DFT results

Q: What does r2SCAN+rVV10 give for BiMnSe2Br (Pnma) (at 300 K)?
A: The median speed (heat carriers along the worst direction) is 1.2 km/s and the median lifetime (heat carriers along the worst direction) is 22 ps.

Task: estimate the r2SCAN meta-GGA result for BKO₈S₂ (P4/ncc) (at 300 K).
Answer: median speed (heat carriers along the best direction) 2.9 km/s and median lifetime (heat carriers along the best direction) 2.9 ps

Task: estimate the r2SCAN+rVV10 result for Cl₂NbSe₂ (P1̄) (at 600 K).
Answer: median speed (heat carriers along the worst direction) 1.3 km/s and median lifetime (heat carriers along the worst direction) 22 ps

Q: What does r2SCAN meta-GGA give for NaP₂ (C2/m) (at 300 K)?
A: The median speed (heat carriers along the best direction) is 2.6 km/s and the median lifetime (heat carriers along the best direction) is 2.5 ps.